First-principles data

orthorhombic B2CCeCoIr in #22 / DFT-r2SCAN / enthalpy of mixing ΔH_mix from the I4/mmm end members CeIr2B2C and CeCo2B2C: -22.97 meV atom⁻¹